First-principles data

Co3Pt [I4/mmm] by GGA-PBEsol => near-Fermi-level density of states (DOS, window half-width ≈ 0.2 eV) 1.122 states/eV per atom, DOS spin polarization near E_F -70.55 %, G_H 111.5 GPa, Young's modulus (Voigt–Reuss–Hill average) 290.3 GPa, C11 322.3 GPa, C12 201.6 GPa
Al2GaIn4N7 [Cm], neutral vacant indium site (Va_In) (site 4 of 4), 28-atom supercell, elemental reference states by SevenNet-l3i5 (machine-learned potential) => energy of formation 6.0 eV
(100)-oriented Zn2Hg3Te5 surface [Imm2], 4.5 Å thick film by GGA-PBEsol => surface energy per unit area 0.2 J m⁻²
NbCa2N3 [Cmc21], carbon atom occupying a nitrogen lattice site (C_N) (5-fold site), with 16.7% carbon by mTASK => total spin moment per cell 1 μ_B, maximum local spin moment 0.379 μ_B
RhPtSi [F-43m], neutral Pt-on-Rh antisite, 48-atom cell by r²SCAN => average outward breathing displacement of the defect's nearest neighbours 0.054 Å, greatest distance moved by any host atom 0.054 Å
(11-20)-oriented WC-type hafnium monosulfide surface, 11.7 Å thick film by HSE => WF 3.5 eV
Li3Cs2I5 [C2/m], tellurium atom occupying an iodine lattice site (Te_I) (3-fold site), with 10% tellurium by r²SCAN+D4 => total spin moment per cell 1 μ_B, maximum local spin moment 0.519 μ_B
(010)-oriented MoWGeSi3 surface [Cmcm], 7.9 Å thick film by r²SCAN => near-Fermi-level density of states (DOS, window half-width ≈ 0.2 eV) 0.395 states/eV per atom